According to r2SCAN meta-GGA, an O atom (bonded to 1 In and 3 Zn; 3.58 Å from the defect) at interstitial H (charge +1; as a hydroxyl; nearest metals Zn at 2.4 Å, Zn at 2.4 Å, Zn at 2.4 Å, In at 2.5 Å and In at 2.7 Å) in amorphous In-Zn oxide (In:Zn = 1:3) (remark: such values missed their lab check; a learned potential made the glass; the sign means little, as η is near 1) has an oxygen-17 quadrupolar coupling C_Q of -2.37 MHz and an asymmetry parameter of the nuclear quadrupole interaction of 0.92. According to a collision-limit estimate on ωB97M(2)//PBE0-D3(BJ), the gas-phase reaction PdF2 → PdF + F (remark: not checked against measurements; spin-orbit coupling is treated only roughly; a ground state's spin is unsure) has a maximum possible log10 k∞ at 200 °C, k∞ in s⁻¹ of -15.2, a maximum possible log10 k∞ at 300 °C, k∞ in s⁻¹ of -9.7 and a maximum possible log10 k∞ at 400 °C, k∞ in s⁻¹ of -5.8. According to ωB97M-V//PBE0-D3(BJ), the gas-phase reaction [BMe2(OiPr)]2 → 2 BMe2(OiPr) (remark: not checked against measurements; the dimer is a loose pair) has a heat of dissociation at 298 K of 19.2 kJ/mol, a G(products) − G(reactants) at 298 K and 1 bar of -35 kJ/mol, a G(products) − G(reactants) at 500 K and 1 bar of -75 kJ/mol and a G(products) − G(reactants) at 700 K and 1 bar of -116 kJ/mol. According to r2SCAN meta-GGA, an extra Mo atom in porous organosilicate glass (SiCOH) with two methyl groups to three Si (charge q = +1, E$_{F}$ − E$_{VBM}$ = E$_{g}$/2, mean of the per-cell minimum-energy sites) (remark: not checked against measurements; the glass is a bond-switching model) has a dissolution energy relative to bulk Mo of 4.46 eV and a solution energy relative to an isolated Mo atom of -1.16 eV. According to r2SCAN meta-GGA, Ga on In's site next to interstitial H in bixbyite In2O3 (Ia-3) (charge +1, C1 symmetry, local vibrational mode: the highest of 4, mainly a stretch of O-H) has a mode kinetic energy fraction on the defect H of 0.94, a mode kinetic energy fraction on O at 0.98 Å from the defect's H of 0.06 and an angle of the mode eigenvector to a ⟨111⟩ axis at the defect's hydrogen atom of 8 deg. At the HSE06 (relaxed in HSE06) level, V_O in amorphous In-Zn-O (In:Zn = 5:1 at. ratio) (174-atom model no. 7, E$_{F}$ = E$_{CBM}$, chemical potential from ½O$_{2}$) (remark: a learned potential made the glass; not checked against measurements) shows a formation energy E^f[X^q] of the lowest-energy site, q = 0 of 2.54 eV. According to r2SCAN+rVV10, a surface Ti atom (bonded to 5 N, and to F of the adsorbate; 0.1 Å above the adsorbate-free surface's top heavy atom; one of 2 alike) beside reacted F2 (split into 2 × F (on Ti)) on pristine TiN (100) facet (coverage 0.86 × 10¹⁴ cm⁻²) (remark: other products may be lower) has a smallest bonded Ti–N distance of 2.13 Å, a longest Ti-N bond distance of 2.27 Å and a r(Ti_surf–F_ads) of 1.80 Å. According to binary-encounter-Bethe (BEB) theory on Hartree-Fock orbitals with an ωB97M-V threshold, gaseous In(CF3)3 (name: tris(trifluoromethyl)indium) (remark: not checked against measurements) has an electron-impact ionization rate constant (Maxwellian EEDF, T$_{e}$ = 2 eV) of 7.7e-17 m³/s, an electron-impact ionization rate constant (Maxwellian EEDF, T$_{e}$ = 3 eV) of 8e-16 m³/s, an electron-impact ionization rate constant (Maxwellian EEDF, T$_{e}$ = 5 eV) of 7.2e-15 m³/s and an electron-impact ionization rate constant (Maxwellian EEDF, T$_{e}$ = 10 eV) of 5.6e-14 m³/s. At the r2SCAN meta-GGA level, N at the Σ11 (113)[1$\bar{1}$0] STGB of Ir (fcc) (interstitial solute, N/A = 1.17 nm⁻²) shows a nearest-neighbour N–Ir spacing (minimum) of 1.95 Å, a Bader charge on the nitrogen solute of -0.99 e and an expansion normal to the boundary relative to the clean boundary of 0.05 Å. According to optB88-vdW//rev-vdW-DF2, MoO$_{2}$F_ads on molybdenum (110) (remark: the same calculation in rev-vdW-DF2 missed its lab check) has a binding energy to the surface (negative if bound) of -5.28 eV and an E$_{f}$ (vs. Mo(s), HF(g), H$_{2}$O(g), H$_{2}$(g)) of -3.75 eV. According to HSE06 on r2SCAN geometries, an O atom (bonded to 2 In and 2 Ga at 1.92 to 2.33 Å) in a-InGaZnO (In:Ga:Zn = 4:2:3) (defect-free, melt-quenched sample 4) (remark: such values missed their lab check; a learned potential made the glass) has an oxygen-17 quadrupolar coupling C_Q of 2.05 MHz. At the transition-state theory on r2SCAN+rVV10 level, the reaction [C5H7O2]* + RuO4 → [C5H7O2]O2RuO2* at a full inhibitor layer of acetylacetone (enol) (bound by Hacac + NH2* → C5H7O2* + NH3; 3.4 per nm²) on a-Si$_{3}$N$_{4}$ with 4.3 NH$_{2}$/nm² and 4.3 NH/nm² (supercell area 1.16 nm², p$_{gas}$ = 10 Pa) (remark: not checked against measurements; its edge-sharing tetrahedra may be unusually reactive; one patch of a glass that a learned potential made; the slab has a lower form; with estimated vibrations) shows an Arrhenius activation energy of the reaction from the adsorbed state at 250 °C of 0.16 eV, a log₁₀ of the Arrhenius prefactor for the surface reaction starting from the adsorbed state, in s⁻¹, at 250 °C of 11.8, a log10 of the first-order rate constant for reaction of the adsorbed species, in s⁻¹, at 250 °C of 10.3, a log10(k$_{rev}$/s⁻¹) at 250 °C of -2.0 and a lg(r$_{f}$ / s⁻¹) per site, reverse reaction excluded, T = 250 °C of 2.8. At the r2SCAN meta-GGA level, polar orthorhombic (Pca21) HfO$_{2}$ with Y on 6.25% of the cation sites and Ta on 6.25% of the cation sites (coherently strained (001) film, 0% biaxial, disorder represented by one Hf$_{28}$Y$_{2}$Ta$_{2}$O$_{64}$ quasirandom cell, single ferroelectric domain, 1-axis long, 3-axis parallel to the fluorite-referenced polarization) (remark: not checked against measurements) shows a 33 component of the piezoelectric stress tensor e of -1.31 C/m², a 31 component of the piezoelectric stress tensor e of -1.93 C/m², a 32 component of the piezoelectric stress tensor e of -1.47 C/m², a 15 component of the piezoelectric stress tensor e of -0.29 C/m² and a 24 component of the piezoelectric stress tensor e of 0.66 C/m². According to r2SCAN+rVV10, adsorbed H$_{2}$Se on alpha-cristobalite SiO$_{2}$(101), 4.9 single SiOH/nm² (molecularly adsorbed at 0.61 per nm²) (remark: this method missed its lab check) has a ΔE$_{ads}$ (negative means binding) of -0.40 eV. According to r2SCAN-D4//ωB97X-D3(BJ), the gas-phase dissociative electron attachment e⁻ + Si2H5(NiPr2) → SiH3SiHN(CH(CH3)2)2 + H⁻ (parent molecule: (diisopropylamino)disilane) (remark: not checked against measurements) has a 0 K thermochemical threshold energy of 2.74 eV. At the DD-r2SCAN + one-dimensional multiphonon theory with HSE06 coupling level, a vacancy of Zn next to interstitial H in InGaZnO4 (P2/m) (with its cations ordered, net spin 1 μB at charge 0 and 0 μB at charge -1) (remark: one charge is never the lowest (negative U); from an extrapolated curve; other routes probably dominate; near or past the s-wave limit, so it only shows fast capture; such values missed their lab check badly, and real capture can be far faster) shows a direct multiphonon-emission cross section for valence-band hole capture at room temperature, q = -1 of 1.4e-13 cm². According to r2SCAN+rVV10, a shorted capacitor of polar (Pca21) ZrO2 (001) between Co-ended CoSi2(001) electrodes (8 cation planes thick, fluorite-type CoSi2 strained to fit the film, abrupt single-domain model, polarization counted from cubic fluorite, planes counted from the interface that the polarization points away from) (remark: not checked against measurements) has an average cation charge from Bader analysis in cation layer 7 of 2.68 e and an average cation charge from Bader analysis in cation layer 8 of 2.41 e. According to DD-PBE0 on HSE06 geometries, O$_\text{C}$–V$_\text{Si}$ in 4H-SiC (4H polytype, charge +1, spin 3/2, on the hexagonal site of C and the quasi-cubic site of Si, about Cs symmetry, nucleus: Si with 4 C at 1.83 to 1.89 Å, 1.83 Å from the atom with the most spin, mean of 2 alike) (remark: a state with opposed spins is lower; not HSE06's ground state) has a Voronoi spin population of the atom of 0.011 electrons. According to r2SCAN+rVV10//rev-vdW-DF2, CH$_{3}$CO* + O* → CH$_{2}$CO* + OH* on W(110) (remark: the same calculation in rev-vdW-DF2 missed its lab check) has a transition-state energy relative to the separately adsorbed reactants of 1.53 eV. At the PBEsol (partly with r2SCAN force constants) + T-matrix and Boltzmann transport level, Al$_\text{i}$ in wurtzite GaN (P6$_{3}$mc) (charge state +3, free-carrier scattering neglected, defect concentration 1 × 10²⁰ cm⁻³, directionally averaged) (remark: the same calculation in r2SCAN missed its lab check on dopants that give free carriers; the defect's scattering is probably a little low) shows a κ$_{ph}$ at room temperature for a 20 nm phonon-boundary scattering length of 12.3 W/(m·K), a κ$_{ph}$ at room temperature for a 100 nm phonon-boundary scattering length of 21.7 W/(m·K) and a κ$_{ph}$ at room temperature for a 1000 nm phonon-boundary scattering length of 36.6 W/(m·K). According to r2SCAN+rVV10, polar orthorhombic (Pca21) HfO2 with Ba on 3.12% of the cation sites and compensating vacancies on 1.56% of the O sites (clamped to the polar phase's (001) plane at 0% biaxial strain, in its own lowest orientation, one quasi-random Hf31BaO63 cell) has a volume per cation site of 33.42 Å^3 and an average in-plane stress (positive = tensile, negative = compressive) of 0.0 GPa. According to B2GP-PLYP-D3(BJ)//ωB97X-D3(BJ), gaseous SiF3(NH2) (name: aminotrifluorosilane) (remark: not checked against measurements) has a vertical ionisation energy (VIE) of 11.43 eV and an AIE of 10.62 eV. At the ωB97M-V/SMD//B3LYP-D4 level, the aqueous cleavage of the Si-B bond of SiH2(OH)-BH3⁻ (a cluster model of boron-doped silicon) by HF (3 further explicit waters, etchant at 1 mol/L, direct path with no adduct) (remark: this method missed its lab check; no saddle was found, so a constrained structure stands in for it) shows a Gibbs energy of the second transition state relative to the separated reactants (Si-F forms and Si-B breaks, 25 °C) of 46.3 kJ/mol. According to r2SCAN on r2SCAN+rVV10 geometries, a free-standing (111) film of 4 cation layers cut from polar orthorhombic (Pca21) HfO2 (polar axis c, with 1 × (F⁻ added on the positive face and O replaced by F on the negative face) per 45 Å² cell) (remark: not checked against measurements) has a surface energy (mean of both faces, relative to the crystal and free HF and H2O at 0 K) of 0.88 J/m^2, an E$_{form}$ referenced to monoclinic P21/c bulk and free molecular HF and H$_{2}$O at 0 K of 370.1 meV per cation, a bulk energy of the parent phase with respect to monoclinic P21/c bulk of 61.7 meV per cation, a reaction energy ΔE$_{r}$ of the bare film with HF, releasing H$_{2}$O, per pair of charges placed on the faces (negative if exothermic) of -3.281 eV and a vacuum level of the positively polarized surface relative to the negatively polarized surface of 0.59 eV.